At the DFT (PBEsol) level, Cu2SSe [P-6m2] (at 4 GPa) shows a volume per atom of 15 Å³/atom.
According to PET-OMAD-S+D3(BJ) (machine-learned potential), NbN [I41md] (remark: without LO-TO splitting) has a highest optical phonon frequency at Γ of 548 cm⁻¹.
According to HSE06@PBE, Ru4GeSi3 [R3] (+0.75% uniaxial strain along [0001]) (remark: doubtful: the step to a band edge, which was taken from another method's bands, may not hold here) has a theoretical minimum vertical band gap of 0.347 eV.
At the rigid-ion Morse (force field) level, CaZnO2 [No. 12] (remark: without LO-TO splitting) shows a highest optical phonon frequency at Γ of 642 cm⁻¹.
According to r2SCAN meta-GGA, MgZn3SeTe3 [No. 156] (at a pressure of 3 GPa) has an a of 4.208 Å, a unit-cell edge length c of 13.94 Å, a ρ_calc of 5.301 g/cm^3, an average nearest-neighbor distance ⟨d_NN⟩ of 2.566 Å and a mean Mg-site bond distance (CN = 4) of 2.641 Å.
According to DFT (PBEsol), Ga2PN [No. 115] (at a pressure of 2 GPa) has a softest optical mode frequency at q = 0 (negative if unstable) of 126.9 cm⁻¹.
At the DFT (PBE) level, Sr2GeMnO6 [No. 164] (remark: not the ground state) shows a maximum site-projected spin moment of 2.794 Bohr magnetons.
At the SevenNet-0 (machine-learned potential) level, SiGa [No. 186] (remark: doubtful: it relaxed to a cell whose proportions differ from the given one's by over 8%) shows a total energy with respect to the I-4m2 structure of -125.7 meV atom⁻¹.
According to DFT (PBEsol), cobalt blue (CoAl2O4) ((001) in-plane biaxial strain of +2.4%) has a magnetic moment of 0.0 Bohr magnetons per atom.
According to DFT (PBE), Mg3SSe2 [P3m1] (-1.5% uniaxial strain along [11-20]) has an a of 4.169 Å, a unit-cell edge length c of 10.25 Å, a ρ_calc of 2.862 g/cm^3, an average nearest-neighbor distance ⟨d_NN⟩ of 2.521 Å, a shortest Mg–X distance (X in the first shell) of 2.464 Å and a first-shell Mg bond distance (max.) of 2.592 Å.
At the r2SCAN meta-GGA level, YGa3 [No. 221] (remark: without LO-TO splitting) shows a highest optical phonon frequency at Γ of 211 cm⁻¹.
According to r2SCAN meta-GGA, Sr2HfZrO6 [No. 14] ((001) in-plane biaxial strain of +1.6%) has a strain energy per atom of 6.444 meV atom⁻¹ and an average in-plane stress (tensile positive) of 4.789 GPa.